First-principles data

| Compound | Symmetry | System | Method | Remark | Defect formation energy [eV] |
|---|---|---|---|---|---|
| LaPt₄In | I4̄m2 | neutral In vacancy (V_{In}), (001) biaxial strain ε = +1%, 24-atom cell, relative to the pure elements | DFT-PBE | doubtful: it includes the strain energy of another functional's geometry | 0.5 |
| Mg₃H₄O₅ | P3̄m1 | neutral H vacancy (V_{H}) (site 1 of 2), relative to the pure elements, supercell of 48 atoms | MACE-MPA-0+D3(BJ) (machine-learned potential) | - | 2.2 |